Computed values

## Bi₂CN₂O₂ (P6₃/mmc)
GAM results
remark: without LO-TO splitting
highest Γ-point phonon frequency: 2213 1/cm